According to r2SCAN+rVV10, ML NbOI2 (NbOI2 structure) (biaxially strained by +1%, initialized in a polar state and then relaxed) (remark: not checked against measurements) has a lattice constant along the metal-oxygen chain axis of 3.933 Å, a lattice constant along the halogen-bridged axis of 7.586 Å, a thickness between its outer atomic planes of 4.57 Å, a metal dimerization (long minus short metal-metal distance across the halogen bridges) of 1.287 Å, an in-plane 2D polarization of 146 pC/m and an effective charge of a metal atom over its polar displacement of 9.2 e. According to LDA, a monolayer of TiOCl2 isostructural with NbOI2 (geometry optimization started from a polar phase) (remark: not checked against measurements) has a lattice constant along the metal-oxygen chain axis of 3.698 Å, a lattice constant along the halogen-bridged axis of 6.816 Å, a thickness between its outer atomic planes of 3.33 Å, a metal dimerization (long minus short metal-metal distance across the halogen bridges) of 0.000 Å, an in-plane 2D polarization of 191 pC/m and an effective charge of a metal atom over its polar displacement of 9.9 e.